First-principles data

tetragonal CaCu$_{2}$O$_{2}$ (I4$_{1}$/amd)
functional: DFT-PBEsol
formation energy per atom: -1.45 eV per atom